Calculations on orthorhombic Ti2GdTlO6 [Pmc21, No. 26] with r2SCAN meta-GGA yield a heat of formation of -3.03 eV per atom.
With r2SCAN meta-GGA, we obtain for tetragonal TaHfSc2CN3 [P4mm, No. 99] a heat of formation of -1.76 eV per atom.